LDA run on MgPd3 (Pmmn, No. 59) finished: calculated energy band gap = 0.0 eV